DFT results

According to DFT-r2SCAN, the rubidium tantalum fluoride RbTaF3 in Pm-3m ((001) biaxial strain, ε = -2.25%) has a density of 6.850 g/cm3, a mean nearest-neighbour (NN) spacing of 2.301 Å, a minimum first-shell coordination distance d_min of F of 2.106 Å, a maximum first-shell F–neighbour separation r_max of 2.210 Å and a strain along the (001) plane normal of 2.574 %.
According to DFT-r2SCAN, the sodium actinium scandium selenide Na2AcScSe4 in P2/m has a density of 4.882 g/cm3, a mean nearest-neighbour (NN) spacing of 2.892 Å, a lattice parameter a of 7.353 Å, a b of 4.224 Å, a c-axis lattice parameter of 7.362 Å and a conventional unit cell angle β of 109.4 deg.
At the r2SCAN+D3(BJ) level, Hf3SeS5 in R3 shows a density of 6.244 g/cm3, a mean nearest-neighbour (NN) spacing of 2.552 Å, a lattice parameter a of 6.320 Å, a c-axis lattice parameter of 17.87 Å and a ⟨dNN⟩ (Hf site, 6-fold coordination) of 2.561 Å.
According to DFT-PBEsol, Ag2CoSn intermetallic in P63/mmc has a density of 9.728 g/cm3, a mean nearest-neighbour (NN) spacing of 2.590 Å, a lattice parameter a of 4.367 Å, a c-axis lattice parameter of 8.132 Å and a ⟨dNN⟩ (Ag site, 11-fold coordination) of 2.840 Å.
At the DFT-r2SCAN level, the magnesium yttrium zirconium nitride MgY2ZrN4 in I-42m shows a density of 4.446 g/cm3, a mean nearest-neighbour (NN) spacing of 2.144 Å, a lattice parameter a of 5.098 Å, a c-axis lattice parameter of 10.04 Å and a ⟨dNN⟩ (Y site, 4-fold coordination) of 2.255 Å.
At the r2SCAN+D3(BJ) level, tin arsenide in C2/m shows a density of 5.768 g/cm3, a mean nearest-neighbour (NN) spacing of 2.645 Å, a lattice parameter a of 16.54 Å, a b of 4.064 Å, a c-axis lattice parameter of 10.06 Å and a conventional unit cell angle β of 98.41 deg.
According to HSE06+D3, ordered In0.5Al0.5S0.5Se0.5 in Pm has a density of 4.027 g/cm3, a mean nearest-neighbour (NN) spacing of 2.426 Å, a lattice parameter a of 6.594 Å, a b of 3.791 Å, a c-axis lattice parameter of 8.661 Å and a conventional unit cell angle β of 105.6 deg.
At the DFT-r2SCAN level, In4Al2As3P3 in P3m1 shows a density of 4.563 g/cm3, a mean nearest-neighbour (NN) spacing of 2.489 Å, a lattice parameter a of 4.135 Å, a c-axis lattice parameter of 20.42 Å and a ⟨dNN⟩ (P site, 4-fold coordination) of 2.519 Å.
According to DFT-PBEsol, Mo2Rh intermetallic in Fd-3m has a density of 10.69 g/cm3, a mean nearest-neighbour (NN) spacing of 2.676 Å, a lattice parameter a of 7.156 Å and a ⟨dNN⟩ (Mo site, 6-fold coordination) of 2.530 Å.
At the DFT-HSE06 level, AlPO2S2 in P1 shows a density of 2.174 g/cm3, a mean nearest-neighbour (NN) spacing of 1.732 Å, a lattice parameter a of 5.195 Å, a b of 5.459 Å, a c-axis lattice parameter of 5.486 Å and a ⟨dNN⟩ (Al site, 2-fold coordination) of 1.752 Å.
At the DFT-r2SCAN level, Cs2HfCl2I4 in C2/m shows a density of 4.584 g/cm3, a mean nearest-neighbour (NN) spacing of 2.900 Å, a lattice parameter a of 13.44 Å, a b of 8.252 Å, a c-axis lattice parameter of 6.748 Å and a conventional unit cell angle β of 98.07 deg.
According to DFT-r2SCAN, the yttrium copper selenide YCuSe2 in P2/m has a density of 5.575 g/cm3, a mean nearest-neighbour (NN) spacing of 2.556 Å, a lattice parameter a of 6.447 Å, a b of 4.070 Å, a c-axis lattice parameter of 7.048 Å and a conventional unit cell angle β of 91.17 deg. As measured, YCuSe2 (trigonal, P-3) has a density of 5.57 g/cm³ (X-ray).
At the DFT-HSE06 level, ordered Na0.25Li1.75O in Imm2 shows a density of 1.863 g/cm3, a mean nearest-neighbour (NN) spacing of 1.903 Å, a lattice parameter a of 5.995 Å, a b of 6.230 Å, a c-axis lattice parameter of 6.469 Å and a mean Li–neighbor distance (3 nearest neighbors) of 1.921 Å.
At the DFT-r2SCAN level, YNi6P4 in P-6m2 shows a density of 6.994 g/cm3, a mean nearest-neighbour (NN) spacing of 2.315 Å, a lattice parameter a of 6.564 Å, a c-axis lattice parameter of 3.595 Å and a ⟨dNN⟩ (Y site, 12-fold coordination) of 2.865 Å.
According to DFT-PBEsol, the strontium silver copper sulfide Sr2AgCuS4 in C2/m has a density of 4.258 g/cm3, a mean nearest-neighbour (NN) spacing of 2.445 Å, a lattice parameter a of 8.069 Å, a b of 10.97 Å, a c-axis lattice parameter of 4.183 Å and a conventional unit cell angle β of 90.74 deg.
At the DFT-r2SCAN level, ordered Ba0.5Sr0.5LaPt4 in Immm shows a density of 11.88 g/cm3, a mean nearest-neighbour (NN) spacing of 2.802 Å, a lattice parameter a of 4.424 Å, a b of 7.676 Å, a c-axis lattice parameter of 16.98 Å and a ⟨dNN⟩ (Pt site, 3-fold coordination) of 2.557 Å.
At the DFT-r2SCAN level, CdIr2Sn2 intermetallic in P-3m1 shows a density of 12.58 g/cm3, a mean nearest-neighbour (NN) spacing of 2.686 Å, a lattice parameter a of 4.516 Å, a c-axis lattice parameter of 5.490 Å and a ⟨dNN⟩ (Cd site, 6-fold coordination) of 2.792 Å.
At the DFT-r2SCAN level, lithium calcium borate in P-1 shows a density of 2.647 g/cm3, a mean nearest-neighbour (NN) spacing of 1.612 Å, a lattice parameter a of 5.003 Å, a b of 5.199 Å, a c-axis lattice parameter of 6.265 Å and a ⟨dNN⟩ (Ca site, 5-fold coordination) of 2.365 Å.
According to DFT-r2SCAN, Hf3N2O3 in Cmcm has a density of 9.099 g/cm3, a mean nearest-neighbour (NN) spacing of 2.087 Å, a lattice parameter a of 4.032 Å, a b of 10.51 Å, a c-axis lattice parameter of 10.54 Å and a ⟨dNN⟩ (Hf site, 6-fold coordination) of 2.137 Å.
At the DFT-PBEsol level, Sr2EuAl intermetallic in P4mm shows a density of 3.947 g/cm3, a mean nearest-neighbour (NN) spacing of 3.426 Å, a lattice parameter a of 3.913 Å, a c-axis lattice parameter of 9.730 Å and a ⟨dNN⟩ (Eu site, 13-fold coordination) of 3.695 Å.
According to DFT-r2SCAN, ScAlIn intermetallic in F-43m has a density of 4.524 g/cm3, a mean nearest-neighbour (NN) spacing of 2.813 Å, a lattice parameter a of 6.497 Å and a ⟨dNN⟩ (Al site, 8-fold coordination) of 2.813 Å.
At the DFT-PBEsol level, iron platinum in P4/nmm shows a density of 15.53 g/cm3, a mean nearest-neighbour (NN) spacing of 2.584 Å, a lattice parameter a of 2.689 Å, a c-axis lattice parameter of 7.422 Å and a ⟨dNN⟩ (Fe site, 12-fold coordination) of 2.619 Å. When FePt (P4/mmm) is measured, the density is 15.5 g/cm³ (equiatomic permanent-magnet alloy).
According to r2SCAN+rVV10, GeTe2 in P-3m1 has a density of 6.684 g/cm3, a mean nearest-neighbour (NN) spacing of 2.892 Å, a lattice parameter a of 4.122 Å, a c-axis lattice parameter of 5.535 Å and a ⟨dNN⟩ (Ge site, 6-fold coordination) of 2.892 Å.
According to DFT-PBEsol, Ba2Mg3Ga intermetallic in R-3m has a density of 3.893 g/cm3, a mean nearest-neighbour (NN) spacing of 3.321 Å, a lattice parameter a of 6.279 Å, a c-axis lattice parameter of 15.64 Å and a ⟨dNN⟩ (Ga site, 6-fold coordination) of 3.175 Å.